Computed values

DFT-PBE gives ε-W2C ((0001) biaxial strain, ε = +3%) a density of states within about 0.2 eV of the Fermi level of 0.631 states/eV per atom, an energy relative to the unstrained cell of 31.83 meV/atom and a mean in-plane stress, positive in tension of 13.16 GPa. DFT-r2SCAN predicts that FeCoPdNi (Pmmm) (+3% biaxial strain in the (100) plane, other dimensions held) has a density of states within about 0.2 eV of the Fermi level of 0.493 states/eV per atom, a spin polarisation near the Fermi level of -42.95 % and a largest spin moment on one atom of 3.184 μB. r2SCAN+rVV10 predicts that anti-NiAs-type NbN has a density of states within about 0.2 eV of the Fermi level of 0.172 states/eV per atom and a mean Fermi velocity of 4.935 10⁵ m/s. PBE+D3(BJ) predicts that NbSeTe (P-6m2, #187) has a density of states within about 0.2 eV of the Fermi level of 1.081 states/eV per atom. DFT-PBE gives CaF2-type NiSi2 ((111) biaxial strain, ε = +1%) a density of states within about 0.2 eV of the Fermi level of 0.309 states/eV per atom, a mean Fermi velocity of 6.828 10⁵ m/s, an energy relative to the unstrained cell of 1.807 meV/atom and a mean in-plane stress, positive in tension of 2.342 GPa. DFT-PBEsol gives TiNiSi2 (P4/mmm) (+2.4% uniaxial strain along [001]) a density of states within about 0.2 eV of the Fermi level of 0.504 states/eV per atom, a mean Fermi velocity of 4.129 10⁵ m/s, an energy relative to the unstrained cell of 4.458 meV/atom and a uniaxial stress, positive in tension of 4.995 GPa. PBE+D3 predicts that Ag3Cu3Sn2 (Pm, #6) ((001) biaxial strain, ε = -1%) has a density of states within about 0.2 eV of the Fermi level of 0.246 states/eV per atom. PBE+SOC predicts that Li6CSe (P-6m2, #187) has a density of states within about 0.2 eV of the Fermi level of 0.100 states/eV per atom.